DFT results

aluminum niobium oxide AlNbO₄ (#115), under 10 GPa pressure
functional: DFT (PBE)
remark: doubtful
directional harmonic mean hole mass ⟨1/mh*⟩⁻¹: 1.126 mₑ